Computed values

Within ωB97M-V//ωB97X-D3(BJ), the dissociation of RuI(CO)⁺ into RuI and CO⁺ in the gas phase (remark: not checked against measurements) is found to have a reaction energy for dissociation at 0 K of 7.68 eV. Within ωB97M-V//ωB97X-D3(BJ), the gas-phase dissociation InCl2(OtBu)⁺ → InCl2⁺ + OtBu (remark: not checked against measurements; the ion is at best metastable) is found to have a reaction energy for dissociation at 0 K of 1.97 eV. Within ωB97M-V//ωB97X-D3(BJ), the gas-phase dissociation MgCl(NHMe)⁻ → MgCl⁻ + NHMe (remark: not checked against measurements) is found to have a reaction energy for dissociation at 0 K of 2.12 eV. the dissociation of SnCl$_{3}$(NCO)⁺ into SnCl$_{3}$ and NCO⁺ in the gas phase was studied in ωB97M-V//ωB97X-D3(BJ) (remark: not checked against measurements), where its reaction energy for dissociation at 0 K equals 4.33 eV. Within ωB97M-V//ωB97X-D3(BJ), the gas-phase reaction Mo(CO)⁺ → Mo + CO⁺ (remark: not checked against measurements) is found to have a reaction energy for dissociation at 0 K of 8.36 eV. the reaction TiF(NH$_{3}$)⁺(g) → TiF⁺(g) + NH$_{3}$(g) was studied in ωB97M-V//ωB97X-D3(BJ) (remark: not checked against measurements), where its reaction energy for dissociation at 0 K equals 2.08 eV. the reaction CHF$_{2}$CF$_{2}$CH$_{2}$F⁺(g) → CH$_{2}$FCF$_{2}$⁺(g) + CHF$_{2}$(g) (parent molecule: 1,1,2,2,3-pentafluoropropane) was studied in ωB97M-V//ωB97X-D3(BJ) (remark: not checked against measurements), where its reaction energy for dissociation at 0 K equals 0.97 eV. the unimolecular decomposition of the free HfCl$_{3}$(NCO) cation to Cl + HfCl$_{2}$(NCO)⁺ was studied in ωB97M-V//ωB97X-D3(BJ) (remark: not checked against measurements), where its reaction energy for dissociation at 0 K equals 1.76 eV. Within ωB97M-V//ωB97X-D3(BJ), the gas-phase dissociation LiH⁺ (in loosely held pieces) → Li⁺ + H (remark: not checked against measurements) is found to have a reaction energy for dissociation at 0 K of 0.08 eV. the gas-phase dissociation NiMe⁻ → Ni⁻ + CH3 was studied in ωB97M-V//ωB97X-D3(BJ) (remark: not checked against measurements; the double hybrid and the other functionals disagree; a ground state's spin is unsure), where its reaction energy for dissociation at 0 K equals 1.94 eV. Within ωB97M-V//ωB97X-D3(BJ), the gas-phase dissociation ZnEt(SH)⁺ → Zn(SH) + C2H5⁺ (remark: not checked against measurements) is found to have a reaction energy for dissociation at 0 K of 1.83 eV. Within ωB97M-V//ωB97X-D3(BJ), the gas-phase dissociation MoH2Cl3⁻ → MoHCl3 + H⁻ (remark: not checked against measurements) is found to have a reaction energy for dissociation at 0 K of 3.81 eV. Within ωB97M-V//ωB97X-D3(BJ), the unimolecular decomposition of the free LaOF cation to F + LaO⁺ (remark: not checked against measurements) is found to have a reaction energy for dissociation at 0 K of 2.88 eV. Within ωB97M-V//ωB97X-D3(BJ), the unimolecular decomposition of the isolated, weakly bound CH$_{2}$FCl⁻ complex to CHFCl⁻ and atomic H (remark: not checked against measurements) is found to have a reaction energy for dissociation at 0 K of 3.32 eV. Within ωB97M-V//ωB97X-D3(BJ), the gas-phase dissociation SbMe2(NCO)⁺ → SbMe(NCO)⁺ + CH3 (remark: not checked against measurements) is found to have a reaction energy for dissociation at 0 K of 1.73 eV. Within ωB97M-V//ωB97X-D3(BJ), the gas-phase dissociation RuH2Cl2⁺ (rearranged) → RuH2Cl + Cl⁺ (remark: not checked against measurements; a species has a lower, rearranged form) is found to have a reaction energy for dissociation at 0 K of 7.60 eV.